1. monoclinic Cu₂ZnGeTe₂S₂ (space group C2): r2SCAN meta-GGA mean atomic volume 22 Å³ per atom
2. monoclinic cesium chlorochromate (space group P2₁/c): r2SCAN meta-GGA calculated band gap Eg 3.2 eV
3. CaCo2Ge2 (space group I4/mmm): r2SCAN meta-GGA enthalpy of formation -0.4 eV per atom
4. monoclinic Ga₃AsTe₂Se (space group Cm): an optimally tuned hybrid (PBE-based, with a spin-orbit correction) calculated Eg^dir − Eg (optimally tuned hybrid) 0.00 eV
5. orthorhombic Pd₂PtCu (space group Cmmm): r2SCAN meta-GGA enthalpy of formation -0.1 eV per atom
6. monoclinic ordered Ba₁.₈₇₅Sr₀.₁₂₅SnO₄ (space group Cm): r2SCANh net spin moment 0.0 μB/atom
7. orthorhombic LiYNi₂Ge₂ (space group Pmc2₁): r2SCAN meta-GGA mean atomic volume 16 Å³ per atom
8. triclinic Hf₁₅RhC₈N₈ (space group P1): r2SCAN meta-GGA net spin moment 0.0 μB/atom
9. orthorhombic ScInSe₃ (space group Fddd): r2SCAN meta-GGA bulk modulus B 42 GPa
10. monoclinic Sc₂NiGe (space group P2₁/m), (0 1 2) surface, spin-paired calculation: r2SCAN meta-GGA work function φ 3.9 eV
11. Ag2In2SiS6 (space group Cc), (111) surface: r2SCAN meta-GGA (remark: may be polar) surface formation energy 0.4 J/m^2
12. rhombohedral CdSnBiAs (space group R3m), (11-26) surface: RPBE (remark: perhaps lowered by a distortion) surface formation energy 0.1 J/m^2